Simulation summary

At the r2SCAN+rVV10 level, the Bi2Te2S/SnS2 vdW heterojunction shows a binding energy of 13.0 meV/Å², a spacing of 3.56 Å and an interface dipole of -0.0726 eV.
At the r2SCAN+rVV10 level, the LaOI/MoS2 vdW heterojunction shows a binding energy of 13.0 meV/Å², a spacing of 3.61 Å and an interface dipole of -0.0949 eV.
At the r2SCAN+rVV10 level, the MoSSe/MoTe2 vdW heterojunction shows a binding energy of 17.3 meV/Å², a spacing of 3.74 Å and an interface dipole of 0.0166 eV.
At the r2SCAN+rVV10 level, the In2Se3-oct/WTe2 vdW heterojunction (remark: unreliable, as it has next to no gap) shows a binding energy of 16.3 meV/Å², a spacing of 3.65 Å and an interface dipole of 0.795 eV.
At the r2SCAN+rVV10 level, the PtSTe/PtSSe vdW heterojunction shows a binding energy of 14.9 meV/Å², a spacing of 3.67 Å and an interface dipole of -0.153 eV.
At the r2SCAN+rVV10 level, BiClTe on GeS shows a binding energy of 15.6 meV/Å², a spacing of 3.43 Å and an interface dipole of -0.0642 eV.
According to r2SCAN+rVV10, the HfS2/ZrS2 vdW heterojunction has a binding energy of 13.7 meV/Å², a spacing of 3.31 Å and an interface dipole of -0.0228 eV.
At the r2SCAN+rVV10 level, the MoO3/MoTe2 vdW heterojunction (remark: unreliable, as it has next to no gap) shows a binding energy of 14.0 meV/Å² and a spacing of 3.12 Å.
According to r2SCAN+rVV10, Mg(OH)2 on WSTe has a binding energy of 15.2 meV/Å², a spacing of 2.72 Å and an interface dipole of -0.140 eV.
According to r2SCAN+rVV10, the WTe2/PtS2 vdW heterojunction has a binding energy of 16.3 meV/Å², a spacing of 3.60 Å and an interface dipole of -0.209 eV.
According to r2SCAN+rVV10, the MoTeSe/WSeTe vdW heterojunction has a binding energy of 17.8 meV/Å², a spacing of 3.71 Å and an interface dipole of 0.145 eV.
According to r2SCAN+rVV10, InOCl on Sb2Te3 has a binding energy of 10.4 meV/Å², a spacing of 3.49 Å and an interface dipole of 0.0439 eV.
At the r2SCAN+rVV10 level, the SnS2/PtSe2 vdW heterojunction shows a binding energy of 13.3 meV/Å², a spacing of 3.44 Å and an interface dipole of -0.0365 eV.
At the r2SCAN+rVV10 level, HfSeS on BiOBr shows a binding energy of 12.0 meV/Å², a spacing of 3.40 Å and an interface dipole of 0.0455 eV.
At the r2SCAN+rVV10 level, the PtTeS/MoTe2 vdW heterojunction (remark: unreliable, as it has next to no gap) shows a binding energy of 17.3 meV/Å², a spacing of 3.47 Å and an interface dipole of 0.490 eV.
At the r2SCAN+rVV10 level, the PtSeTe/MoTeS vdW heterojunction (remark: unreliable, as it has next to no gap) shows a binding energy of 16.7 meV/Å², a spacing of 3.52 Å and an interface dipole of -0.254 eV.